compound	symmetry	functional	result
Ca2Ag3F8	#12	r2SCAN meta-GGA	dNN(Ag–F) 2.17 Å; dNN(Ca–F) 2.28 Å
Y2IrPt3Al4	#115	r2SCAN meta-GGA	average Bader charge of Y 1.83 e; average Bader charge of Ir -2.22 e; average Bader charge of Pt -3.04 e; average Bader charge of Al 1.92 e
La5SbSe4	#71	r2SCAN+rVV10	K0 71 GPa
AgGa8	I4/mmm	r2SCAN meta-GGA	orbital-resolved DOS at EF for Ag 4d (eV⁻¹ per Ag atom) 0.062; orbital-resolved DOS at EF for Ga 4s (eV⁻¹ per Ga atom) 0.13; orbital-resolved DOS at EF for Ga 4p (eV⁻¹ per Ga atom) 0.24
C5H4CuO4	#92	r2SCAN+rVV10 shifted to the HSE06 gap	direct absorption edge (α = 1 μm⁻¹) 4.12 eV; computed absorption threshold measured from the band-gap energy 0.00 eV; direct absorption edge (α = 10 μm⁻¹) 4.33 eV; optical absorption coefficient for vertical transitions at a wavelength of 589 nm 0.00 per μm; photovoltaic efficiency limit of a 0.5 μm film from direct optical transitions 0.0 %
C22H13ClN2	P-1	r2SCAN+rVV10 shifted to the HSE06 gap	589 nm refractive index for polarization 52° off the c-axis 1.62; refractive index at 589 nm in a direction 21° from the a axis 2.04; 589 nm refractive index for polarization 38° off the c-axis 2.79
LaYAsTe	#160	r2SCAN+rVV10	formation enthalpy -1.84 eV/atom
Pd6PtAg5	Immm	r2SCAN meta-GGA	unscreened Drude ħω_p 4.26 eV; smallest eigenvalue of the unscreened plasma frequency tensor 3.87 eV; plasmonic quality factor −ε1/ε2 at 633 nm 0.56; percentage of solar radiation absorbed by an opaque slab 33 %; VLT (10 nm film) 29 %; hyperbolic window width 0.00 eV
ordered K0.5Li0.5NH2SO3	#4	r2SCAN meta-GGA	electron effective mass for density of states calculations 0.58 m_0; CB effective density of states at 300 K 1.1e+19 per cm³; energy separation to the next conduction band 1.63 eV; hole effective mass 16 m_0; effective hole mass for density of states calculations 9.8 m_0; VB effective density of states at 300 K 7.7e+20 per cm³
HgHfS2	#160	r2SCAN+rVV10	energy above the ground-state hull 47 meV per atom; cohesive energy Ec 4.70 eV/atom; volumetric mass density 7.45 g cm⁻³; ΔEf with SOC -1.286 eV/atom
NaUF5	#14	r2SCAN+U	formation enthalpy -3.66 eV/atom
SrCa7Mn5Ti3O23	P1	HSE06 hybrid DFT	computed band gap in one spin channel 3.78 eV
Zr5Sb3N	#193	r2SCAN meta-GGA	formation enthalpy -1.05 eV/atom
K2MgZr2S6	#12	r2SCAN+rVV10	average Bader charge of K 0.82 e; average Bader charge of Mg 1.71 e; average Bader charge of Zr 2.23 e; average Bader charge of S -1.30 e
C17H13FO4S	#2	r2SCAN+rVV10 shifted to the HSE06 gap	computed absorption threshold measured from the band-gap energy 0.10 eV; direct absorption edge (α = 10 μm⁻¹) 3.18 eV; optical absorption coefficient for vertical transitions at a wavelength of 589 nm 0.00 per μm; photovoltaic efficiency limit of a 0.5 μm film from direct optical transitions 4.7 %
ordered W0.75Mo0.25	#123	r2SCAN meta-GGA	real relative permittivity (n² − k²) at 633 nm 4.4; optical dielectric constant (imaginary part, 633 nm) 26
LaSc2NiRh2Sn3	Amm2	r2SCAN meta-GGA	ε2^inter(3 eV) 17; ε2^inter(5 eV) 9.4
BiZn2O2(PO4)	#62	r2SCAN meta-GGA	Bader volume averaged over Bi sites 19.6 Å3; Bader volume averaged over Zn sites 9.7 Å3; Bader volume averaged over P sites 2.8 Å3; Bader volume averaged over O sites 13.5 Å3
EuMgGe	Pnma	r2SCAN meta-GGA	V/N 24.3 Å3/atom
C10H18O4Pb	#2	r2SCAN+rVV10	elastic constant C24 0.0 GPa; elastic constant C25 -0.1 GPa; elastic constant C26 1.0 GPa; elastic constant C34 0.1 GPa; elastic constant C35 1.4 GPa; elastic constant C36 -1.6 GPa
C11H14BCoF4	#9	r2SCAN+rVV10	dNN(C–H) 1.08 Å; dNN(B–F) 1.40 Å; C–C nearest-neighbor distance 1.41 Å; dNN(Co–C) 2.01 Å
TiPd12Au3	#123	r2SCAN meta-GGA	formation enthalpy -0.23 eV/atom
NbPtAuZn	#99	r2SCAN meta-GGA	ε2^inter(3 eV) 14; ε2^inter(5 eV) 11
Y2NbIr4Si3	#115	r2SCAN meta-GGA	L* 72; CIE 1976 a* coordinate 4; CIELAB b* (+ yellow, − blue) -2; metric chroma C*ab 5
Nb2WSe6	#12	r2SCAN+rVV10	Bader volume averaged over Nb sites 12.9 Å3; Bader volume averaged over W sites 15.3 Å3; Bader volume averaged over Se sites 26.1 Å3
Ni2RhPt	#123	r2SCAN meta-GGA	product of resistivity and electron mean free path along the least favourable axis 8.09 ×10⁻¹⁶ Ω m²; current spin polarization 20 %
Ca3Pd2Zn2	#57	r2SCAN meta-GGA	electronic DOS at the Fermi energy 0.47 per eV per atom
NbCuGe	#139	r2SCAN meta-GGA	formation enthalpy -0.33 eV/atom
GaO	P41212	r2SCAN shifted to the HSE06 gap	n⊥c (λ = 589 nm) 1.91; refractive index along the c axis at 589 nm 2.01
YRhAl	#189	r2SCAN meta-GGA	Bader volume averaged over Y sites 15.0 Å3; Bader volume averaged over Rh sites 29.9 Å3; Bader volume averaged over Al sites 12.3 Å3
Na2LiNi3O6	#2	r2SCAN+U	magnetization M 0.00 μ_B/atom
Ca4Bi3	#220	r2SCAN+rVV10	elastic constant C11 74.1 GPa; elastic constant C12 21.6 GPa; elastic constant C44 14.9 GPa